Simulation summary

compound & space group & method & real part of the dielectric constant at a wavelength of 633 nm & imaginary part of the dielectric constant at a wavelength of 633 nm \\
\hline
BaMgSi & P4/nmm & r2SCAN meta-GGA & 16 & 20 \\